formula & space group & system & theory & remark & result \\
\hline
ZrO2 & Pca2_1 & C substitutional on O (C(O)), on the 4a site with 3 Zr + 1 O neighbours at a mean 2.23 Å & r²SCAN with HSE06 band edges & a charge may not be stable; such peaks were too low in GaN & emission peak if radiative (hole capture at charge +2) 1.57 eV \\
2H-MoSe2 & P6_3/mmc & B interstitial (B(i)) & r²SCAN+rVV10 with HSE06 band edges & a lower state may be missing; a charge may not be stable; such peaks were too low in GaN & emission peak if radiative (hole capture at charge -1) 0.46 eV \\